First-principles data

We ran scalar-relativistic r2SCAN on a pair of neutral Ar and Bi atoms in vacuum (lowest electronic state found, relative to the separated-atom limit) (remark: not checked against measurements; lacks spin-orbit coupling, which matters here) and found that its interaction energy (1.6 Å apart) is 21.68 eV, its interaction energy (1.8 Å apart) is 10.84 eV, its interaction energy (2 Å apart) is 5.691 eV, its interaction energy (2.2 Å apart) is 3.278 eV, its interaction energy (2.4 Å apart) is 2.187 eV and its interaction energy (2.6 Å apart) is 1.274 eV.
When gaseous SrF2 (name: strontium difluoride) is calculated with binary-encounter-Bethe (BEB) theory on Hartree-Fock orbitals with an ωB97M-V threshold (remark: not checked against measurements), the total electron-impact ionization cross section at 100 eV is 5.63 Å², the total electron-impact ionization cross section at 200 eV is 4.87 Å², the total electron-impact ionization cross section at 500 eV is 3.08 Å² and the total electron-impact ionization cross section at 1000 eV is 1.93 Å².
When O-vacancy defect near the interface of an amorphous HfO<sub>2</sub> film on amorphous InGaZn<sub>4</sub>O<sub>7</sub> (distance from interface 1 into the amorphous HfO<sub>2</sub>: 1.0 Å) is calculated with TASK (remark: one site in one model; one charge is only metastable; the defect moves or rebonds away from this site; a lower structure may be missing; the same calculation in HSE06 missed its lab check), the transition level above valence band of amorphous InGaZn4O7 (+2/+1) is 4.43 eV and the transition level above valence band of amorphous InGaZn4O7 (+2/0) is 3.23 eV.
When an O vacancy in amorphous In-Ga-Zn oxide (In:Ga:Zn = 1:4:1) (174-atom sample no. 1) is calculated with r2SCAN (remark: a learned potential made the glass; not checked against measurements; the RPA puts such levels lower in energy; corrected for the glass's own relaxation), the transition level below conduction band (+2/0, between each charge's most stable site) is -0.57 eV.